Simulation summary

[TASK] an In vacancy near the interface of pseudomorphic In0.5Ga0.5As on InP(001), 8.1 Å into the In0.5Ga0.5As from interface 1, at a site bonded to 4 As (remark: one site in one model; a metastable level in HSE06; the defect moves or rebonds away from this site; the same calculation in HSE06 missed its lab check): transition level above valence band of In0.5Ga0.5As (+3/+2) = 0.12 eV
[LAK on r2SCAN geometries] amorphous mixed oxide of indium, gallium and zinc in the atomic proportions 10:1:1, O atom (bonded to 4 In; 3.38 Å from the defect) at interstitial H (charge -1; as a hydroxyl; nearest metals In at 2.7 Å, In at 2.8 Å, Zn at 2.9 Å, In at 3.2 Å and In at 3.3 Å) (remark: such values missed their lab check; a learned potential made the glass; it may ionize in a larger cell; metals trap two of the electrons, and in HSE06 such forms are almost never as stable as charge +1): quadrupole coupling C_Q of ¹⁷O = -2.10 MHz
[rev-vdW-DF2] Rh(111) with no preadsorbed species, band of the antisymmetric Rh-O stretch of O bonded to C and three Rh (mixed with the skeletal bend at Rh bonded to O and 9 Rh; 2 modes per cell) at the reacting site before the step OMe* → O* + CH3* (earlier: OMe is adsorbed alone), cell area 1.0 nm²: mean length of the stretching bonds = 2.134 Å
[PBEsol ΔSCF on r2SCAN+rVV10 geometries] bare (111)-oriented iridium surface, Ti atom (bonded to 4 O) of intact adsorbed Ti(OiPr)4, surface coverage 0.63 nm⁻² (remark: its lab check passed, but had no case like this; its calibration, in a metal, may not carry over; less sure for a transition metal in a compound): core-level Ti 2p3/2 binding energy (from the Fermi level, calibrated to one measured line) = 455.97 eV